Calculated properties

formula	symmetry	theory	result
Zr2NiAl3	R-3m	PBEsol	energy of formation -0.6 eV/atom
Nb3W	Fm-3m	the Boltzmann equation for a metal (r2SCAN, scaled by Ziman's formula, with PBEsol's spin-orbit correction)	phonon-limited resistivity at 77 K by Ziman's formula in r2SCAN, with any correction for spin-orbit coupling 1.76 μΩ cm
ScAl(BO3)2	R-3	DD-r2SCANH	theoretical band gap 8.1 eV
CaB2C2	I4/mcm	r²SCAN	lattice thermal conductivity in its best direction at 300 K by the Boltzmann equation in r2SCAN 44.67 W/(m K)